With GGA-PBEsol, we obtain for WMo7N8 (space group P3m1) a V/N of 9.8 Å³/atom.